{"formula": "triclinic FrAmSe2O8", "sg": "P-1, No. 2", "xc": "DFT (r2SCAN)", "electron mass (at 6° from [110]) [m_e]": 29}